## Mo2S3Te [P3m1], neutral Mo-on-Te antisite, 24-atom cell
LDA results
computed occupied-unoccupied gap: 0.000 eV

## ordered Si0.375Ge0.625 [P3m1], P_Ge (site 3 of 5), dopant: P, 5%
r²SCAN+rVV10 results
computed occupied-unoccupied gap: 0.000 eV

## trigonal Te [P3121]
PW91 results
computed occupied-unoccupied gap: 0.000 eV

## Mg4Ca2AsN3 [P1], Na_Ca (5-fold site), substituted fraction x = 1/6
r²SCAN results
computed occupied-unoccupied gap: 0.000 eV